Calculated properties

When AlGa<sub>2</sub>In<sub>3</sub>N<sub>6</sub> (#8) is calculated with HSEsol, the calculated band gap is 1.58 eV.